DFT results

Crystal; Space group; Method; Result
Hf2TaPt6; Cmcm; DFT-r2SCAN; "cohesive energy Ec 7.10 eV atom⁻¹; DOS at EF 0.36 per eV per atom"
cubic BAs; -; G₀W₀@r²SCAN, before the exciton; calculated G₀W₀ quasiparticle gap (excitonic effects neglected) 2.07 eV
Cs2Au; I4/mmm; DFT-r2SCAN; "spectral bandwidth of optical hyperbolicity 0.00 eV; chroma in the L*a*b* color space 35; CIE L* 26; colour coordinate a* 32; CIELAB b* -14; minimum principal-axis plasma energy ħω_p,min 1.78 eV"
Cu3Ga5Al3; I4mm; DFT-r2SCAN; "spin polarization of the current (negative for minority spin) 0.00 %; lowest plasma frequency ωp along any direction 4.43 eV; maximum plasma frequency over all directions 7.86 eV; resistivity × mean free path (ρλ) 11.0 10⁻¹⁶ Ω m²; best-axis resistivity scaling figure of merit ρ0 × λ 8.7 10⁻¹⁶ Ω m²; (ρλ)_max (worst axis) 23.3 10⁻¹⁶ Ω m²"